{"formula": "RbSi", "sg": "P3m1, No. 156", "xc": "r²SCAN+D3(BJ)", "ΔE_f [eV/atom]": 0.1}
{"formula": "NbPd", "sg": "P4/nmm, No. 129", "xc": "r²SCAN+SOC", "ΔE_f [eV/atom]": -0.3}
{"formula": "RuW2C2N", "sg": "Amm2, No. 38", "xc": "HSE", "ΔE_f [eV/atom]": 0.0}
{"formula": "SrTiF5", "sg": "C2/c, No. 15", "xc": "r²SCAN", "ΔE_f [eV/atom]": -3.9}
{"formula": "Mg2NbCu3", "sg": "P4/mmm, No. 123", "xc": "MACE-MPA-0 (machine-learned potential)", "ΔE_f [eV/atom]": 0.0}
{"formula": "Sc4GaB3O12", "sg": "P-1, No. 2", "xc": "HSE", "remark": "doubtful: it includes the strain energy of another functional's geometry", "ΔE_f [eV/atom]": -2.7}
{"formula": "Y2SiSe", "sg": "P4/mmm, No. 123", "xc": "optB88-vdW", "remark": "doubtful: it includes the strain energy of another functional's geometry", "ΔE_f [eV/atom]": -1.4}
{"formula": "Zr2PtCuAl4", "sg": "Amm2, No. 38", "xc": "r²SCAN", "ΔE_f [eV/atom]": -0.7}
{"formula": "ScPt2Zn3", "sg": "P6/mmm", "xc": "HSE", "ΔE_f [eV/atom]": -0.8}
{"formula": "MgTiIrPt", "sg": "I-4m2", "xc": "r²SCAN+SOC", "ΔE_f [eV/atom]": -0.9}
{"formula": "Ti2AlN", "sg": "P63/mmc", "xc": "BEEF-vdW", "remark": "doubtful: it includes the strain energy of another functional's geometry", "ΔE_f [eV/atom]": -1.1}
{"formula": "Y2LaNi", "sg": "P4mm, No. 99", "xc": "LDA", "ΔE_f [eV/atom]": -0.1}